Crystal; System; Method; Remark; d_TS(H–C) of the bond formed in the reaction [Å]; d_TS(Al–O) of the bond formed in the reaction [Å]; O–H separation at the saddle point for the bond that breaks [Å]; Al–C separation at the saddle point for the bond that breaks [Å]; Lower bound on the imaginary frequency of the transition state [1/cm]
methylated amorphous SiO2 as a model for SiOCH, with 2.8 Si–CH3 nm⁻² and 1.4 OH nm⁻²; reaction O-H* + AlHMe2 → O-AlHMe* + CH4 (AlHMe2 = hydridodimethylaluminium), supercell area of 1.45 nm²; r2SCAN+rVV10; "one patch of a glass that a learned potential made; the slab may have a lower form"; 1.57; 1.91; 1.13; 2.09; 874